Crystal  Symmetry  Theory  Electron mass (in the ab plane) [m_e]  Electron mass (along c) [m_e]
K₅AuPoO₂  P4/mmm, No. 123  r²SCAN+rVV10  0.82  1.3